Computed values

Within hybrid DFT (HSE06), Cl6PdSe2 (space group C2/c, monoclinic) is found to have a calculated direct gap Eg^dir of 2.79 eV and a calculated SOC-corrected band gap of 2.57 eV.
FO5SeSrV (space group Pbca, orthorhombic) was studied in DFT (r2SCAN), where its calculated direct gap Eg^dir equals 3.29 eV.